Relaxed structures from a DFT study of a vacancy of Ga next to interstitial H in GaAs (F-43m)

They can include metastable forms and reference structures, such as a clean host or a free molecule. Learned potentials proposed many of the starting structures, and made any amorphous part.

A periodic cell (As128Ga127H, charge -2), relaxed in HSE06:
256
Lattice="-11.367 11.367 11.367 11.367 -11.367 11.367 11.367 11.367 -11.367" pbc="T T T"
Ga 11.329 8.501 -8.502
As 12.784 7.095 -7.096
As 9.923 9.974 -7.126
Ga 11.369 5.676 -5.676
Ga 8.532 8.542 -5.7
As 7.105 4.266 -4.266
As 12.791 4.257 -4.257
As 9.945 7.11 -4.268
As 7.103 9.949 -4.267
Ga 8.527 11.371 -2.851
Ga 5.669 2.849 -2.849
Ga 11.368 2.838 -2.838
Ga 17.08 2.819 -2.819
Ga 8.525 5.688 -2.847
Ga 14.216 5.677 -2.836
Ga 5.685 8.528 -2.848
Ga 11.368 8.525 -2.845
Ga 5.679 14.214 -2.842
As 7.091 1.422 -1.422
As 12.791 1.419 -1.419
As 18.509 1.414 -1.414
As 4.257 4.261 -1.419
As 9.944 4.263 -1.422
As 15.639 4.257 -1.42
As 7.104 7.107 -1.422
As 12.789 7.103 -1.421
As 4.261 9.945 -1.422
As 9.946 9.948 -1.424
As 1.418 12.79 -1.421
As 7.104 12.789 -1.423
As 4.257 15.635 -1.422
As 1.275 1.272 -1.272
Ga 2.76 2.79 -0.102
Ga 5.661 -0.003 0.003
Ga 11.368 -0.001 0.001
Ga 17.082 0.002 -0.003
Ga 8.516 2.84 -0.004
Ga 14.217 2.84 0.004
Ga 5.675 5.68 -0.01
Ga 11.366 5.683 0.001
Ga 2.837 8.516 -0.006
Ga 8.525 8.527 -0.002
Ga 0.001 11.366 0.001
Ga 5.684 11.366 -0.001
Ga 2.842 14.212 0.001
Ga 0.003 17.073 0.003
As -1.272 1.271 1.275
As 7.101 -1.419 1.419
As 12.791 -1.421 1.42
As 18.504 -1.413 1.413
As 4.241 1.444 1.393
As 9.943 1.421 1.419
As 15.64 1.421 1.418
As 1.412 4.23 1.413
As 7.1 4.263 1.418
As 12.789 4.263 1.421
As 4.256 7.098 1.419
As 9.945 7.106 1.421
As 1.42 9.943 1.42
As 7.103 9.946 1.422
As -1.421 12.79 1.419
As 4.263 12.788 1.422
As 1.419 15.633 1.419
As 1.523 -1.524 1.523
Ga 5.685 -2.843 2.843
Ga 11.371 -2.843 2.842
Ga 17.074 -2.818 2.818
Ga 8.522 -0.002 2.842
Ga 14.217 0.006 2.837
Ga 19.944 0.102 2.76
Ga -0.102 2.79 2.76
Ga 5.667 2.835 2.825
Ga 11.365 2.842 2.84
Ga 17.059 2.849 2.844
Ga 2.818 5.66 2.818
Ga 8.519 5.682 2.839
Ga 14.205 5.69 2.848
Ga -0.006 8.516 2.837
Ga 5.676 8.519 2.838
Ga -2.842 11.369 2.84
Ga 2.842 11.363 2.842
Ga 0.001 14.212 2.842
Ga 5.69 14.202 2.85
Ga 2.842 17.048 2.843
Ga 2.865 0.038 2.865
Ga 11.361 8.529 2.851
Ga 8.527 11.363 2.851
As 1.393 1.444 4.241
As 7.105 -4.266 4.266
As 12.788 -4.265 4.264
As 18.473 -4.254 4.254
As 4.271 -1.418 4.271
As 9.946 -1.422 4.264
As 15.636 -1.419 4.256
As 7.098 1.422 4.257
As 12.788 1.421 4.261
As 18.473 1.419 4.257
As -1.419 4.261 4.257
As 4.254 4.26 4.254
As 9.945 4.262 4.26
As 15.627 4.266 4.264
As 1.419 7.098 4.256
As 7.1 7.103 4.26
As 12.786 7.111 4.269
As -1.422 9.945 4.261
As 4.264 9.946 4.264
As 9.946 9.948 4.273
As 1.422 12.788 4.264
As 7.11 12.787 4.272
As -1.422 15.635 4.257
As 4.266 15.628 4.266
Ga 5.694 -5.694 5.694
Ga 11.378 -5.696 5.695
Ga 17.056 -5.675 5.675
Ga 2.842 -2.843 5.685
Ga 8.531 -2.85 5.69
Ga 14.215 -2.838 5.676
Ga 0.003 -0.003 5.661
Ga 5.69 -0.002 5.69
Ga 11.368 0.001 5.684
Ga 17.054 0.01 5.675
Ga -2.849 2.849 5.669
Ga 2.825 2.835 5.667
Ga 8.519 2.842 5.679
Ga 14.206 2.847 5.685
Ga -0.01 5.68 5.675
Ga 5.675 5.678 5.675
Ga 11.357 5.692 5.687
Ga -2.848 8.528 5.685
Ga 2.838 8.519 5.676
Ga 8.518 8.522 5.693
Ga -0.001 11.366 5.684
Ga 5.695 11.356 5.695
Ga -2.842 14.214 5.679
Ga 2.849 14.203 5.69
As 7.112 -7.112 7.112
As 12.781 -7.118 7.118
As 4.265 -4.266 7.105
As 9.947 -4.273 7.11
As 15.63 -4.26 7.1
As 1.419 -1.419 7.101
As 7.11 -1.424 7.11
As 12.788 -1.422 7.103
As -1.422 1.422 7.091
As 4.257 1.422 7.098
As 9.945 1.423 7.104
As 15.627 1.422 7.104
As -4.266 4.266 7.105
As 1.417 4.263 7.1
As 7.101 4.262 7.101
As 12.784 4.267 7.103
As -1.422 7.107 7.104
As 4.26 7.103 7.1
As 9.948 7.11 7.106
As -4.267 9.949 7.104
As 1.422 9.946 7.103
As 7.118 9.953 7.118
As -1.423 12.789 7.104
As 4.272 12.787 7.11
Ga 8.547 -5.713 8.547
Ga 14.211 -5.693 8.517
Ga 11.371 -2.851 8.527
Ga 5.69 -2.85 8.531
Ga 2.842 -0.002 8.522
Ga 8.529 -0.001 8.529
Ga 14.207 0.002 8.525
Ga -0.005 2.84 8.516
Ga 5.679 2.842 8.52
Ga 11.362 2.85 8.527
Ga -2.847 5.688 8.525
Ga 2.839 5.682 8.519
Ga 8.518 5.697 8.518
Ga 14.192 5.7 8.531
Ga -5.7 8.542 8.532
Ga -0.002 8.527 8.525
Ga 5.692 8.522 8.517
Ga -2.851 11.371 8.527
Ga 2.85 11.363 8.527
Ga 11.446 -8.599 8.599
Ga 11.266 8.607 8.577
Ga 8.598 11.288 8.598
As 7.11 -4.273 9.947
As 12.785 -4.273 9.946
As 4.263 -1.422 9.946
As 9.948 -1.425 9.948
As 1.419 1.421 9.943
As 7.104 1.423 9.945
As -1.422 4.263 9.944
As 4.26 4.262 9.945
As 9.945 4.275 9.945
As -4.269 7.11 9.945
As 1.421 7.106 9.945
As 7.105 7.109 9.948
As 12.76 7.125 9.923
As -1.424 9.948 9.946
As 4.273 9.948 9.946
As -7.126 9.974 9.923
As 9.953 -7.143 9.953
As 10.094 10.091 10.094
Ga -8.501 8.501 11.329
Ga 8.576 8.606 11.265
Ga 8.599 -8.6 11.446
Ga 5.695 -5.696 11.378
Ga 11.365 -5.716 11.364
Ga 8.527 -2.851 11.371
Ga 2.842 -2.843 11.371
Ga 0.001 -0.001 11.368
Ga 5.684 0.001 11.368
Ga -2.838 2.837 11.368
Ga 2.84 2.842 11.365
Ga 8.527 2.85 11.363
Ga -5.676 5.676 11.369
Ga 0.001 5.683 11.366
Ga 5.687 5.692 11.357
Ga -2.845 8.525 11.368
Ga 2.85 8.529 11.361
H -10.715 10.714 12.017
As 7.118 -7.119 12.78
As 4.264 -4.265 12.788
As 9.946 -4.273 12.785
As 1.42 -1.421 12.791
As 7.103 -1.423 12.788
As -1.419 1.419 12.792
As 4.261 1.421 12.788
As -4.257 4.257 12.791
As 1.421 4.263 12.789
As 7.103 4.267 12.785
As -7.095 7.095 12.785
As -1.421 7.103 12.789
As 4.269 7.111 12.786
As 9.923 7.125 12.76
Ga 8.518 -5.693 14.211
Ga 5.676 -2.838 14.215
Ga 2.837 0.006 14.218
Ga 0.004 2.84 14.217
Ga 5.685 2.847 14.206
Ga -2.836 5.677 14.217
Ga 2.848 5.69 14.205
Ga 8.531 5.7 14.192
As 7.1 -4.26 15.63
As 4.256 -1.419 15.636
As 1.418 1.421 15.64
As 7.104 1.422 15.627
As -1.42 4.257 15.639
As 4.263 4.266 15.627
Ga 5.675 -5.675 17.056
Ga 2.818 -2.818 17.074
Ga -0.002 0.002 17.083
Ga 5.675 0.01 17.054
Ga -2.82 2.819 17.08
Ga 2.844 2.849 17.06
As 4.254 -4.254 18.474
As 1.413 -1.413 18.504
As -1.414 1.414 18.509
As 4.257 1.419 18.473
Ga 2.76 0.102 19.944

A periodic cell (As128Ga127H, charge -1, net moment 1 μB), relaxed in DD-r2SCAN (8.6% exact exchange):
256
Lattice="-11.3152 11.3152 11.3152 11.3152 -11.3152 11.3152 11.3152 11.3152 -11.3152" pbc="T T T"
As 9.9 12.697 -9.9
Ga 8.496 11.288 -8.497
As 7.075 7.074 -7.076
As 12.724 7.084 -7.082
As 9.914 9.882 -7.081
As 7.076 12.723 -7.076
Ga 5.663 5.662 -5.664
Ga 11.322 5.667 -5.668
Ga 8.495 8.49 -5.666
Ga 14.147 8.479 -5.665
Ga 5.658 11.313 -5.658
Ga 11.31 11.313 -5.671
Ga 8.486 14.137 -5.66
Ga 5.651 16.975 -5.652
As 7.075 4.245 -4.247
As 12.728 4.245 -4.246
As 4.244 7.071 -4.245
As 9.902 7.072 -4.245
As 15.559 7.068 -4.24
As 7.073 9.899 -4.244
As 4.242 12.732 -4.242
As 9.9 12.726 -4.243
As 7.07 15.557 -4.244
As 4.236 18.391 -4.237
Ga 11.317 2.83 -2.831
Ga 2.83 5.655 -2.83
Ga 8.491 5.659 -2.831
Ga 14.145 5.654 -2.828
Ga 5.658 8.487 -2.83
Ga 11.317 8.488 -2.833
Ga 2.826 11.316 -2.827
Ga 8.483 11.317 -2.829
Ga 5.649 14.151 -2.824
Ga 2.805 17.003 -2.806
As 1.517 1.524 -1.518
As 12.73 1.414 -1.415
As 9.901 4.242 -1.414
As 15.558 4.237 -1.415
As 4.26 4.253 -1.415
As 1.413 7.066 -1.414
As 7.078 7.077 -1.416
As 12.729 7.071 -1.415
As 4.242 9.9 -1.414
As 9.902 9.903 -1.415
As 1.414 12.734 -1.414
As 7.067 12.732 -1.413
As 4.233 15.57 -1.413
As 1.399 18.43 -1.399
Ga 5.644 0.003 -0.003
Ga 11.315 0.001 -0.001
Ga 16.986 -0.003 0.005
Ga 2.873 2.847 0.03
Ga 8.485 2.827 0
Ga 14.144 2.826 0.003
Ga 19.811 2.78 -0.013
Ga 0.001 5.644 -0.001
Ga 16.976 5.646 -0.002
Ga 5.669 5.664 0
Ga 11.314 5.658 0.001
Ga 2.828 8.482 0.001
Ga 8.49 8.49 0.001
Ga 0.001 11.316 -0.001
Ga 5.655 11.316 0.003
Ga 8.48 14.147 0.003
Ga 2.823 14.153 0.004
Ga -0.005 17.003 0.005
Ga 5.639 16.989 0.008
Ga 2.734 19.88 0.086
As 1.259 -1.241 1.305
As 7.063 -1.415 1.415
As 12.73 -1.412 1.413
As 4.232 1.387 1.439
As 9.899 1.414 1.417
As 15.558 1.411 1.415
As 1.413 4.234 1.42
As 7.07 4.238 1.417
As 12.728 4.242 1.417
As 18.396 4.224 1.41
As -1.414 7.064 1.413
As 4.242 7.068 1.415
As 9.9 7.072 1.417
As 15.561 7.065 1.416
As 1.411 9.898 1.413
As 7.071 9.9 1.416
As -1.412 12.734 1.412
As 4.239 12.732 1.414
As 9.898 12.729 1.416
As 1.412 15.57 1.413
As 7.063 15.564 1.414
As -1.41 18.424 1.41
Ga 5.647 -2.835 2.833
Ga 11.314 -2.825 2.825
Ga 2.776 -0.099 2.79
Ga 8.48 -0.004 2.828
Ga 14.144 0.002 2.832
Ga 0.013 2.78 2.819
Ga 5.65 2.815 2.826
Ga 11.312 2.832 2.834
Ga 16.974 2.822 2.829
Ga -2.826 5.643 2.826
Ga 2.828 5.65 2.831
Ga 8.484 5.654 2.83
Ga 14.141 5.657 2.833
Ga -0.002 8.481 2.829
Ga 5.656 8.483 2.83
Ga 11.312 8.488 2.835
Ga -2.824 11.316 2.824
Ga 2.826 11.315 2.827
Ga 8.487 11.312 2.835
Ga 5.656 14.144 2.831
Ga 0.003 14.153 2.825
Ga -2.81 16.999 2.81
Ga 2.829 16.985 2.832
Ga 0.075 19.863 2.763
As 7.072 -4.246 4.244
As 12.731 -4.239 4.236
As 9.899 -1.415 4.244
As 15.559 -1.417 4.242
As 1.436 1.39 4.24
As 7.072 1.412 4.247
As 12.728 1.417 4.248
As -1.41 4.224 4.234
As 4.242 4.236 4.244
As 15.559 4.242 4.245
As -4.243 7.064 4.242
As 1.413 7.068 4.243
As 7.071 7.069 4.242
As 12.728 7.072 4.248
As -1.416 9.898 4.243
As 4.238 9.899 4.24
As -4.237 12.732 4.236
As 1.412 12.731 4.241
As 7.068 12.727 4.242
As -1.414 15.568 4.236
As 4.241 15.559 4.243
As 4.249 -1.416 4.251
As 9.901 4.249 4.252
As 9.9 9.9 4.251
Ga -5.648 11.315 5.648
Ga 8.485 -2.832 5.659
Ga 14.145 -2.828 5.657
Ga 5.657 -0.006 5.659
Ga 11.312 0.001 5.66
Ga 2.824 2.816 5.653
Ga 8.484 2.829 5.659
Ga 14.139 2.836 5.665
Ga 0.001 5.646 5.654
Ga 5.655 5.653 5.656
Ga 11.306 5.673 5.676
Ga -2.832 8.483 5.659
Ga 2.828 8.483 5.658
Ga 8.482 8.48 5.667
Ga 14.129 8.492 5.673
Ga 0.001 11.315 5.656
Ga 5.656 11.309 5.658
Ga 2.829 14.144 5.658
Ga 8.488 14.13 5.665
Ga -2.822 14.15 5.65
Ga 5.658 16.968 5.659
As 9.9 -4.247 7.072
As 1.414 -1.416 7.066
As 7.075 -1.416 7.077
As 12.728 -1.416 7.073
As 4.245 1.412 7.074
As 9.901 1.416 7.076
As 1.415 4.237 7.072
As 7.072 4.243 7.074
As 12.728 4.255 7.081
As -1.416 7.065 7.069
As 4.24 7.068 7.071
As 9.905 7.094 7.094
As -4.249 9.897 7.075
As 1.414 9.9 7.072
As 7.064 9.899 7.066
As 12.704 9.888 7.092
As -7.059 12.729 7.059
As -1.415 12.73 7.069
As 4.241 12.727 7.07
As 9.875 12.702 7.082
As 7.07 15.551 7.072
Ga 8.484 -5.665 8.487
Ga 5.657 -2.832 8.487
Ga 11.314 -2.833 8.487
Ga 2.826 -0.004 8.482
Ga 8.487 -0.001 8.489
Ga -0.004 2.826 8.486
Ga 5.657 2.828 8.486
Ga 11.311 2.838 8.491
Ga -2.833 5.657 8.489
Ga 2.828 5.654 8.485
Ga 8.483 5.669 8.485
Ga -5.673 8.492 8.501
Ga 0 8.483 8.485
Ga 5.664 8.479 8.483
Ga 8.524 11.216 8.538
Ga -8.457 11.285 8.457
Ga -2.83 11.315 8.483
Ga 2.833 11.311 8.489
Ga -5.65 14.143 8.483
Ga 5.661 14.131 8.491
Ga 11.228 8.565 8.581
As 9.894 -7.081 9.902
As 7.072 -4.247 9.902
As 4.243 -1.416 9.901
As 9.901 -1.417 9.903
As 1.415 1.414 9.9
As 7.074 1.416 9.903
As -1.417 4.242 9.902
As 4.246 4.245 9.902
As 9.902 4.255 9.903
As -4.249 7.072 9.902
As 1.414 7.071 9.901
As 7.082 7.084 9.906
As -7.093 9.888 9.926
As -1.416 9.899 9.9
As 4.249 9.899 9.901
As -4.242 12.726 9.901
As 7.075 12.706 9.879
As 10.01 10.074 10.056
H -10.658 11.956 10.658
Ga 8.552 8.548 11.24
Ga 2.83 -2.832 11.315
Ga 8.486 -2.834 11.317
Ga 0.001 0.001 11.315
Ga 5.659 0 11.314
Ga 2.831 2.83 11.313
Ga 8.489 2.838 11.312
Ga -0.002 5.658 11.316
Ga 5.668 5.667 11.308
Ga -2.835 8.488 11.318
Ga 2.833 8.488 11.313
As 1.415 -1.417 12.731
As 7.072 -1.417 12.731
As 4.245 1.415 12.729
As 1.414 4.242 12.729
As 7.078 4.253 12.728
As -7.094 7.094 12.725
As -1.417 7.072 12.73
As 4.245 7.072 12.728
As 7.081 9.882 12.716
Ga 5.656 -2.832 14.147
Ga 2.831 -0.001 14.144
Ga 0 2.828 14.145
Ga 5.665 2.835 14.137
Ga -2.831 5.654 14.146
Ga 2.831 5.659 14.139
Ga 5.666 8.49 14.135
As 4.24 -1.418 15.563
As 1.414 1.411 15.557
As -1.417 4.238 15.56
As 4.247 4.245 15.555
Ga 0.002 0.003 16.986
Ga 2.832 2.828 16.965
Ga -0.001 5.664 16.961
As 1.415 4.252 18.37
Ga -0.031 2.847 19.757

A periodic cell (As128Ga127H, charge -2), relaxed in DD-r2SCAN (8.6% exact exchange):
256
Lattice="-11.3152 11.3152 11.3152 11.3152 -11.3152 11.3152 11.3152 11.3152 -11.3152" pbc="T T T"
Ga 11.277 8.464 -8.463
As 12.725 7.063 -7.063
As 9.878 9.928 -7.092
Ga 11.317 5.65 -5.65
Ga 8.492 8.502 -5.674
As 7.072 4.247 -4.247
As 12.732 4.237 -4.237
As 9.899 7.077 -4.249
As 7.07 9.904 -4.247
Ga 5.643 2.836 -2.836
Ga 11.315 2.825 -2.824
Ga 17.002 2.806 -2.806
Ga 8.486 5.662 -2.834
Ga 14.151 5.651 -2.822
Ga 5.658 8.489 -2.834
Ga 11.316 8.486 -2.832
Ga 8.488 11.319 -2.837
Ga 5.653 14.149 -2.828
As 7.059 1.415 -1.415
As 12.733 1.412 -1.412
As 18.425 1.407 -1.407
As 4.239 4.243 -1.412
As 9.898 4.244 -1.415
As 15.568 4.237 -1.413
As 7.072 7.075 -1.416
As 12.73 7.071 -1.414
As 4.241 9.9 -1.415
As 9.901 9.903 -1.417
As 1.412 12.732 -1.414
As 7.071 12.731 -1.416
As 4.237 15.564 -1.415
As 1.278 1.271 -1.271
Ga 2.75 2.78 -0.099
Ga 5.635 -0.003 0.003
Ga 11.316 -0.001 0.001
Ga 17.004 0.002 -0.002
Ga 8.477 2.827 -0.004
Ga 14.152 2.827 0.004
Ga 5.649 5.655 -0.01
Ga 11.314 5.657 0.001
Ga 2.824 8.477 -0.006
Ga 8.486 8.488 -0.002
Ga 0 11.314 0.001
Ga 5.657 11.314 -0.001
Ga 2.829 14.147 0.002
Ga 0.002 16.995 0.003
H 0.647 -0.647 0.647
As -1.272 1.271 1.279
As 7.068 -1.413 1.413
As 12.733 -1.414 1.414
As 18.418 -1.406 1.406
As 4.222 1.437 1.387
As 9.897 1.414 1.412
As 15.568 1.415 1.412
As 1.406 4.211 1.406
As 7.067 4.244 1.411
As 12.73 4.244 1.415
As 4.236 7.066 1.413
As 9.9 7.074 1.415
As 1.413 9.897 1.414
As 7.07 9.9 1.416
As -1.415 12.732 1.412
As 4.244 12.73 1.416
As 1.412 15.562 1.413
As 1.515 -1.516 1.516
Ga 5.658 -2.83 2.83
Ga 11.319 -2.829 2.829
Ga 16.996 -2.805 2.805
Ga 8.483 -0.002 2.829
Ga 14.152 0.006 2.825
Ga 19.85 0.099 2.751
Ga -0.1 2.78 2.751
Ga 5.641 2.823 2.813
Ga 11.313 2.829 2.827
Ga 16.981 2.836 2.832
Ga 2.805 5.634 2.805
Ga 8.48 5.656 2.826
Ga 14.139 5.665 2.836
Ga -0.006 8.477 2.825
Ga 5.65 8.48 2.825
Ga 11.309 8.491 2.838
Ga 2.829 11.311 2.829
Ga 8.487 11.311 2.838
Ga 0.001 14.147 2.829
Ga 5.663 14.138 2.837
Ga 2.829 16.971 2.83
Ga 2.851 0.038 2.852
As 7.072 -4.246 4.246
As 12.729 -4.245 4.245
As 18.389 -4.235 4.235
As 9.9 -1.416 4.244
As 15.564 -1.412 4.237
As 1.387 1.437 4.223
As 7.066 1.415 4.238
As 12.73 1.415 4.242
As 18.386 1.413 4.239
As -1.413 4.243 4.239
As 4.234 4.241 4.235
As 9.899 4.242 4.24
As 15.555 4.247 4.244
As 1.412 7.066 4.237
As 7.067 7.071 4.24
As 12.727 7.078 4.25
As -1.416 9.9 4.242
As 4.244 9.9 4.245
As 1.415 12.73 4.244
As -1.416 15.564 4.238
As 4.246 15.557 4.246
As 4.251 -1.411 4.252
As 9.9 9.903 4.254
As 7.077 12.729 4.254
Ga 16.977 -5.649 5.649
Ga 0.002 -0.003 5.636
Ga -2.837 2.836 5.644
Ga 2.812 2.823 5.642
Ga 5.649 5.652 5.649
Ga 5.667 -5.668 5.668
Ga 11.326 -5.669 5.669
Ga 2.829 -2.83 5.659
Ga 8.492 -2.837 5.664
Ga 14.15 -2.825 5.651
Ga 5.664 -0.002 5.665
Ga 11.316 0.001 5.658
Ga 16.975 0.01 5.65
Ga 8.48 2.829 5.653
Ga 14.141 2.834 5.659
Ga -0.011 5.655 5.65
Ga 11.304 5.665 5.661
Ga -2.835 8.489 5.659
Ga 2.824 8.48 5.651
Ga 8.478 8.484 5.667
Ga -0.002 11.314 5.658
Ga 5.668 11.304 5.669
Ga -2.829 14.149 5.653
Ga 2.836 14.138 5.664
As 7.079 -7.08 7.08
As 12.722 -7.085 7.085
As 9.901 -4.253 7.078
As 4.246 -4.246 7.073
As 15.559 -4.24 7.068
As 1.412 -1.413 7.069
As 7.077 -1.418 7.078
As 12.729 -1.416 7.071
As -1.416 1.415 7.06
As 4.237 1.415 7.066
As 9.899 1.417 7.072
As 15.555 1.416 7.073
As -4.247 4.247 7.073
As 1.41 4.244 7.068
As 7.068 4.242 7.069
As 12.726 4.247 7.071
As -1.416 7.075 7.073
As 4.24 7.071 7.068
As 9.902 7.076 7.072
As -4.248 9.904 7.071
As 1.415 9.9 7.071
As 7.084 9.908 7.085
As -1.417 12.731 7.072
As 4.253 12.729 7.078
Ga 8.508 -5.687 8.509
Ga 14.146 -5.667 8.479
Ga 5.663 -2.837 8.493
Ga 11.319 -2.838 8.488
Ga 2.829 -0.002 8.483
Ga 8.49 -0.001 8.491
Ga 14.141 0.002 8.486
Ga -0.005 2.827 8.478
Ga 5.653 2.829 8.481
Ga 11.31 2.838 8.489
Ga -2.835 5.662 8.487
Ga 2.826 5.656 8.481
Ga 8.478 5.671 8.479
Ga 14.127 5.674 8.493
Ga -5.674 8.502 8.493
Ga -0.003 8.488 8.487
Ga 5.666 8.484 8.479
Ga 11.215 8.564 8.536
Ga -2.838 11.319 8.489
Ga 2.837 11.311 8.488
Ga 11.393 -8.559 8.56
Ga 8.559 11.237 8.56
As 9.908 -7.11 9.908
As 7.077 -4.253 9.902
As 12.727 -4.254 9.901
As 4.244 -1.416 9.901
As 9.902 -1.418 9.903
As 1.412 1.414 9.898
As 7.071 1.417 9.9
As -1.416 4.244 9.899
As 4.239 4.242 9.9
As 9.899 4.256 9.9
As -4.249 7.077 9.9
As 1.415 7.074 9.9
As 7.071 7.076 9.903
As 12.702 7.092 9.878
As -7.093 9.928 9.878
As -1.418 9.903 9.901
As 4.253 9.903 9.901
As 10.043 10.036 10.044
Ga 8.535 8.564 11.216
Ga 5.668 -5.669 11.327
Ga 11.312 -5.689 11.313
Ga 2.829 -2.829 11.32
Ga 8.487 -2.838 11.319
Ga 0 -0.001 11.316
Ga 5.657 0.001 11.317
Ga -2.825 2.825 11.316
Ga 2.826 2.829 11.313
Ga 8.488 2.837 11.311
Ga -5.651 5.65 11.317
Ga 0.001 5.657 11.314
Ga 5.66 5.665 11.305
Ga -8.464 8.463 11.278
Ga -2.833 8.486 11.317
Ga 2.837 8.491 11.31
Ga 8.559 -8.56 11.394
As 7.085 -7.085 12.723
As 9.9 -4.254 12.727
As 4.244 -4.245 12.73
As 1.413 -1.414 12.733
As 7.07 -1.416 12.73
As -1.413 1.412 12.734
As 4.241 1.415 12.731
As -4.238 4.237 12.733
As 1.414 4.244 12.731
As 7.07 4.247 12.726
As -7.064 7.063 12.726
As -1.415 7.071 12.731
As 4.249 7.078 12.728
As 9.878 7.092 12.703
Ga 8.478 -5.667 14.147
Ga 8.486 0.002 14.142
Ga 5.658 2.834 14.142
Ga 2.835 5.665 14.14
Ga 8.492 5.674 14.128
Ga 5.65 -2.825 14.151
Ga 2.824 0.006 14.153
Ga 0.003 2.827 14.153
Ga -2.823 5.651 14.152
As 7.067 -4.24 15.56
As 4.236 -1.412 15.565
As 1.411 1.415 15.569
As 7.072 1.416 15.555
As -1.414 4.237 15.569
As 4.244 4.247 15.556
Ga 5.649 -5.649 16.978
Ga 2.805 -2.805 16.997
Ga -0.003 0.002 17.005
Ga 5.649 0.01 16.976
Ga -2.807 2.806 17.002
Ga 2.831 2.836 16.982
As 4.234 -4.235 18.39
As 1.406 -1.406 18.419
As -1.408 1.407 18.425
As 4.239 1.412 18.387
Ga 2.75 0.099 19.851
